{"formula": "Ba2CuF7", "sg": "C2/c, no. 15", "xc": "r²SCAN", "n(Ba 5p) per atom summed over filled states": 5.9, "occupied Ba 5p band center relative to the valence band maximum [eV]": -9.15, "n(Cu 3d) per atom summed over filled states": 8.8, "occupied Cu 3d band center relative to the valence band maximum [eV]": -2.81, "n(F 2p) per atom summed over filled states": 5.7, "occupied F 2p band center relative to the valence band maximum [eV]": -2.08}
{"formula": "C16H13NO4", "sg": "P-1, no. 2", "xc": "r²SCAN+rVV10", "n(C 2p) per atom summed over filled states": 2.8, "occupied C 2p band center relative to the valence band maximum [eV]": -4.95, "n(H 1s) per atom summed over filled states": 0.7, "occupied H 1s band center relative to the valence band maximum [eV]": -5.67, "n(O 2p) per atom summed over filled states": 4.4, "occupied O 2p band center relative to the valence band maximum [eV]": -4.03}
{"formula": "ZnGa3Al", "sg": "P-1", "xc": "r²SCAN", "n(Al 3p) per atom summed over filled states": 2.0, "Al 3p-band center vs. EF (occupied states) [eV]": -4.73}
{"formula": "SrTe3S6", "sg": "Cmc2_1, no. 36", "xc": "r²SCAN+rVV10", "n(Te 5s) per atom summed over filled states": 1.9, "occupied Te 5s band center relative to the valence band maximum [eV]": -11.70, "n(Te 5p) per atom summed over filled states": 3.3, "n(S 3p) per atom summed over filled states": 4.7, "occupied S 3p band center relative to the valence band maximum [eV]": -3.09}